CaLiP (#189) (biaxially strained by -1% in the (0001) plane) was studied in PBEsol, where its frequency of the lowest Γ-point optical mode (negative values denote imaginary frequencies) equals 152.4 cm-1.
BiCuBr4 (#65) was studied in SevenNet-l3i5 (machine-learned potential) (remark: doubtful: it relaxed to a cell whose proportions differ from the given one's by over 8%), where its frequency of the lowest Γ-point optical mode (negative values denote imaginary frequencies) equals -33.05 cm-1.
Within PBE+D3(BJ), graphane (CH) (#164) (shear strain of +3% between the [11-20] and [1-100] directions) is found to have a frequency of the lowest Γ-point optical mode (negative values denote imaginary frequencies) of 1122 cm-1 and an average ε∞ of 3.500.
Within EAM (force field), Bh PtCo (#187) is found to have a frequency of the lowest Γ-point optical mode (negative values denote imaginary frequencies) of 123.1 cm-1.
TaAg3 (Pm-3m) (on the lattice of TaIr3) was studied in PBE, where its frequency of the lowest Γ-point optical mode (negative values denote imaginary frequencies) equals 124.8 cm-1.
ordered In0.5Ga0.5N (#166) (external pressure of 16 GPa) was studied in optB88-vdW, where its frequency of the lowest Γ-point optical mode (negative values denote imaginary frequencies) equals 148.5 cm-1.
Al8EuBa (#65) was studied in PET-OMat-S (machine-learned potential), where its frequency of the lowest Γ-point optical mode (negative values denote imaginary frequencies) equals 60.88 cm-1.
IrAl2 (P4/mmm) (+0.5% uniaxial strain along [110]) was studied in MACE-MPA-0 (machine-learned potential), where its frequency of the lowest Γ-point optical mode (negative values denote imaginary frequencies) equals 160.8 cm-1.